DFT results

PET-OMAD-S (machine-learned potential) predicts that BaAlGe [P-6m2] (+2.25% biaxial strain in the (0001) plane) has a lowest optical phonon at the zone centre (negative if imaginary) of 48.28 cm⁻¹.
PET-OMat-S (machine-learned potential) predicts that Ba2O6PbW [I4/m, no. 87] has a volume of 17 Å³/atom.
PBE+D3(BJ) predicts that As2SeTe2 [R-3m, no. 166] (remark: without LO-TO splitting) has a highest zone-center phonon of 219 cm-1.
EAM (force field) gives Co2Ta [Fd-3m, no. 227] (+0.5% biaxial strain in the (111) plane) an energy relative to the unstrained cell of 0.627 meV/atom and a mean in-plane stress, positive in tension of 1.532 GPa.